Simulation summary

Calculations on thermal ALD of Ru on Ru(0001) from Ru(PF3)5, then O3 (doses: 10 Pa for 2 s then 100 Pa for 10 s, with 5 s purges) with a mean-field microkinetic model on r²SCAN+rVV10//rev-vdW-DF2 (worse than guessing on published processes) (remark: this model missed its lab check; self-limited growth, with solid RuO2 favoured) yield a net growth per cycle (GPC) of Ru at 300 °C of 0.27 atoms/nm².

With RPBE//r²SCAN+rVV10, we obtain for the reaction MoCp2H2 → MoH(C5H5)2* + H* (MoCp2H2 = bis(cyclopentadienyl)dihydridomolybdenum) on bare Co(0001) (0.84 nm² cell) (remark: r2SCAN+rVV10 missed its lab check on barriers) a TS energy relative to separated reactants of 0.65 eV.